First-principles data

inverse spinel MgGa2O4 (Imma); r2SCAN+U; compression modulus: 197 GPa; vs expt.: MgGa2O4 (spinel, Fd-3m): bulk modulus = 192 GPa (single crystal, 298 K, derived from measured elastic stiffnesses)
CaBeSn2As4 (I-4); r2SCAN+rVV10; ΔEf: -0.32 eV per atom